Calculated properties

gaseous tBuSH, name: tert-butanethiol by G0W0@ωB97X-D3(BJ)//ωB97X-D3(BJ) (remark: not checked against measurements) → ionisation energy of occupied level 10, counted from the highest, degenerate levels grouped 22.2 eV, ionisation energy of occupied level 11, counted from the highest, degenerate levels grouped 22.6 eV, ionisation energy of occupied level 12, counted from the highest, degenerate levels grouped 26.1 eV
gaseous AsO2Br, name: bromodioxoarsenic by G0W0@ωB97X-D3(BJ)//ωB97X-D3(BJ) (remark: not checked against measurements) → ionisation energy of occupied level 10, counted from the highest, degenerate levels grouped 26.1 eV, ionisation energy of occupied level 11, counted from the highest, degenerate levels grouped 29.9 eV, ionisation energy of occupied level 12, counted from the highest, degenerate levels grouped 31.3 eV